DFT results

We ran WC on the indium aluminum selenide InAlSe3 in R-3 and found that its atomic volume is 23.1 A^3/atom.
When 1T-NbS2 in P-3m1 is calculated with PBE+D3(BJ), the atomic volume is 18.3 A^3/atom.